DFT results

- SiO2 in the amorphous state, one H2 molecule, at the bottleneck of one simulation cell, within a ring of 9 Si and 9 O, centered 2.25 Å from the nearest atom of the unperturbed glass, shortest contact H···O 2.18 Å: rev-vdW-DF2 on r²SCAN+rVV10 geometries (remark: not checked against measurements; a learned potential made the glass) permeation activation energy E_P (maximum along the most favorable pathway through the glass, measured from the free gas) 0.37 eV, diffusion activation energy E_D (maximum along the most favourable pathway through the glass, measured from the most stable site) 0.51 eV
- AlN in the amorphous state, one Ne atom, at the migration bottleneck of one model cell, inside a ring containing 4 Al and 4 N, centre 1.24 Å from the nearest atom of the guest-free glass, minimum guest–host distance 1.94 Å (Ne–Al): rev-vdW-DF2 on r²SCAN+rVV10 geometries (remark: not checked against measurements; a learned potential made the glass; bonds of the glass change) permeation activation energy E_P (maximum along the most favorable pathway through the glass, measured from the free gas) 4.32 eV, diffusion activation energy E_D (maximum along the most favourable pathway through the glass, measured from the most stable site) 3.74 eV
- amorphous SiCN:H with a hydrogen content of 21 at.% (simulation cell Si46N32C26H28), one triplet O2 molecule, one cell's bottleneck, 11 Si/7 C/4 N ring, center 1.83 Å from nearest pristine-glass atom, min. contact 1.95 Å (O–H): r²SCAN on r²SCAN+rVV10 geometries (remark: not checked against measurements; the glass is a bond-switching model; the search can miss sites where the gas takes an electron or reacts; for the intact gas, which may also react with the glass) permeation activation energy E_P (maximum along the most favorable pathway through the glass, measured from the free gas) 0.59 eV, diffusion activation energy E_D (maximum along the most favourable pathway through the glass, measured from the most stable site) 0.65 eV
- amorphous Si40C44H60 (SiC:H, [H] = 42 at.%), one N2 molecule, bottleneck of one cell, d(center–nearest atom) = 1.63 Å in the unperturbed host, guest–host d_min = 2.06 Å for N···H: r²SCAN+rVV10 (remark: not checked against measurements; the glass is a bond-switching model; the top is approximate, as no saddle converged) permeation activation energy E_P (maximum along the most favorable pathway through the glass, measured from the free gas) 1.19 eV, diffusion activation energy E_D (maximum along the most favourable pathway through the glass, measured from the most stable site) 1.18 eV, ΔE_ZPE for the barrier to permeation 0.05 eV
- Si4O5N2 in the amorphous state, one Cl2 molecule, at one supercell's bottleneck, ringed by 6 Si, 1 N and 5 O atoms and centred 1.95 Å from the nearest atom of the empty host, with a closest Cl–O contact of 2.65 Å: rev-vdW-DF2 on r²SCAN+rVV10 geometries (remark: not checked against measurements; a learned potential made the glass; for the intact gas, which may also react with the glass) permeation activation energy E_P (maximum along the most favorable pathway through the glass, measured from the free gas) 2.46 eV, diffusion activation energy E_D (maximum along the most favourable pathway through the glass, measured from the most stable site) 2.88 eV
- Ta2O5 in the amorphous state, one He atom, at the bottleneck of one simulation cell, within a ring of 5 Ta and 5 O, centered 1.84 Å from the nearest atom of the unperturbed glass, shortest contact He···O 2.37 Å: PBE0-D3(BJ) on r²SCAN+rVV10 geometries (remark: not checked against measurements; a learned potential made the glass) permeation activation energy E_P (maximum along the most favorable pathway through the glass, measured from the free gas) 0.29 eV, diffusion activation energy E_D (maximum along the most favourable pathway through the glass, measured from the most stable site) 0.33 eV
- hydrogenated amorphous silicon nitride (a-SiN:H, 20 at.% H, Si44N62H26 supercell), one Ne atom, at the migration bottleneck of one model cell, inside a ring containing 6 Si and 6 N, centre 1.66 Å from the nearest atom of the guest-free glass, minimum guest–host distance 1.96 Å (Ne–H): r²SCAN on r²SCAN+rVV10 geometries (remark: not checked against measurements; the glass is a bond-switching model) permeation activation energy E_P (maximum along the most favorable pathway through the glass, measured from the free gas) 1.86 eV, diffusion activation energy E_D (maximum along the most favourable pathway through the glass, measured from the most stable site) 1.76 eV
- Al2O3 in the amorphous state, one H2 molecule, at the bottleneck of one simulation cell, within a ring of 5 Al and 5 O, centered 1.83 Å from the nearest atom of the unperturbed glass, shortest contact H···O 1.95 Å: rev-vdW-DF2 on r²SCAN+rVV10 geometries (remark: not checked against measurements; a learned potential made the glass) permeation activation energy E_P (maximum along the most favorable pathway through the glass, measured from the free gas) 2.06 eV, diffusion activation energy E_D (maximum along the most favourable pathway through the glass, measured from the most stable site) 1.80 eV
- p-OSG (SiCOH) with 2 CH3 per 3 Si (cell composition Si27C18O45H54), one Cl2 molecule, bottleneck of one cell, d(center–nearest atom) = 2.71 Å in the unperturbed host, guest–host d_min = 2.78 Å for Cl···H: r²SCAN on r²SCAN+rVV10 geometries (remark: not checked against measurements; the glass is a bond-switching model; for the intact gas, which may also react with the glass; what the saddle joins is unconfirmed; the barrier is only a lower bound for its path) permeation activation energy E_P (maximum along the most favorable pathway through the glass, measured from the free gas) 0.00 eV, diffusion activation energy E_D (maximum along the most favourable pathway through the glass, measured from the most stable site) 0.19 eV
- BPSG with an atomic ratio B:P:Si = 3:2:14 (modeled as Si28B6P4O75), one Cl2 molecule, at one cell's bottleneck, in a ring of 5 Si, 1 B, 1 P and 7 O atoms, centred 2.19 Å from the nearest atom of the undisturbed glass, closest contact Cl to B 2.56 Å: r²SCAN on r²SCAN+rVV10 geometries (remark: not checked against measurements; the glass is a bond-switching model) permeation activation energy E_P (maximum along the most favorable pathway through the glass, measured from the free gas) 1.66 eV, diffusion activation energy E_D (maximum along the most favourable pathway through the glass, measured from the most stable site) 1.65 eV
- amorphous SiOCN with 11% H (modelled as Si40O40N18C10H14), one NH3 molecule, at one cell's bottleneck, in a ring of 8 Si, 1 C, 2 N and 5 O atoms, centred 2.03 Å from the nearest atom of the undisturbed glass, closest contact H to H 2.07 Å: r²SCAN on r²SCAN+rVV10 geometries (remark: not checked against measurements; the glass is a bond-switching model) permeation activation energy E_P (maximum along the most favorable pathway through the glass, measured from the free gas) 0.39 eV, diffusion activation energy E_D (maximum along the most favourable pathway through the glass, measured from the most stable site) 0.90 eV
- amorphous Zr2Al2O7, one He atom, at one cell's bottleneck, in a ring of 2 Al, 2 Zr and 4 O atoms, centred 1.59 Å from the nearest atom of the undisturbed glass, closest contact He to Al 1.74 Å: r²SCAN+rVV10 (remark: not checked against measurements; a learned potential made the glass; bonds of the glass change) permeation activation energy E_P (maximum along the most favorable pathway through the glass, measured from the free gas) 2.03 eV, diffusion activation energy E_D (maximum along the most favourable pathway through the glass, measured from the most stable site) 1.55 eV, ΔE_ZPE for the barrier to permeation 0.09 eV